GGA-PBEsol gives Al₂Si₂O₇ (space group P2₁/m) a theoretical band gap E_g of 4.34 eV.

r²SCAN gives Cu4SnSb (space group P4mm) a c33 of 189.1 GPa, a c44 of 40.06 GPa, a ν_VRH of 0.315, a polycrystalline longitudinal sound velocity of 4.316 km s⁻¹, a transverse elastic wave velocity in the polycrystal of 2.245 km s⁻¹ and an elastic Debye temperature θ_D of 297.4 K.

GGA-PBEsol gives TiMoNiRu₅ (space group Pmm2) a theoretical band gap E_g of 0.00 eV.

MACE-MPA-0 (machine-learned potential) gives Hg₂GeTe₄ (space group I4̄) a frequency of the lowest Γ-point optical mode (negative values denote imaginary frequencies) of 32.75 cm^-1.

GGA-PBEsol gives Ba₂SrFe₃O₉ (space group P3̄m1) (shear strain of +1.5% between the [112̄0] and [11̄00] directions) a magnetic moment of 0.70 μ_B/atom.

HSE predicts that Ca₂TaCo₄Si₃ (space group P4̄m2) has a ΔH_f of -0.21 eV atom⁻¹.

GGA-PBEsol predicts that AgBC₄N₄ (space group P4̄3m) has an average electron effective mass of 2.76 m₀.

BEEF-vdW predicts that Ag₃AuIn₅Sn₃ (space group Cm) (remark: doubtful: it includes the strain energy of another functional's geometry) has a ΔH_f of 0.02 eV atom⁻¹.